| Formula | Space group | System | Method | Nearest-neighbor distance of Au at the dislocation core, charge state -1 [Å] | q_Löwdin(Au) at the dislocation core, defect charge q = -1 [e] | Distance r from the core center, most stable site, charge state -1 [Å] | Voronoi excess volume, before segregation, of its most favourable core site at charge -1 [%] |
|---|---|---|---|---|---|---|---|
| Si | Fd-3m | substitutional Au on the Si site at the 90° Shockley partial dislocation, Burgers vector 1/6⟨112⟩, line along ⟨110⟩, glide plane (111), core structure: glide set, with the double-period reconstruction, one defect per 15.4 Å of line | r²SCAN | 2.37 | 0.72 | 0.9 | 2.3 |